First-principles data

formula	symmetry	functional	remark	incompressibility [GPa]
TiMoN2	Pmmn	PET-OMat-S (machine-learned potential)	-	302
RuW3O8	Immm	PET-OMAD-S (machine-learned potential)	-	268
ScPt2In	P4/mmm	PET-MAD-S 1.6 (machine-learned potential)	-	134
Ca3Pd2	Immm	PET-OMAD-S (machine-learned potential)	-	45
K2LiP	R3m	PET-OMat-S (machine-learned potential)	doubtful: it relaxed to a cell whose proportions differ from the given one's by over 8%	10
TaCu2In	Fm-3m	HSE	-	151
BaSnSb2O8	P-3m1	SevenNet-0 (machine-learned potential)	-	55
Sc2ZrN2	Immm	GGA-PBEsol	-	163
In6P5Sb	P3m1	GGA-PBEsol	-	61
CuAgGa4As2Te4	C222	vdW-DF2	-	36
ZnAlAsSe	R3m	SevenNet-0+D3(BJ) (machine-learned potential)	-	67
Ba8Ge2AsP	I4/mmm	GGA-PBEsol	-	27
Zr3Ti3Sn2P	P-62m	GGA-PBEsol	-	132
Ca3Zn2Ga	P4/mmm	HSE	-	34
ordered Ca2Si0.5Ge0.5	R-3m	r²SCAN	-	39
Ba2Y2O5	C2/m	GGA-PBEsol	-	108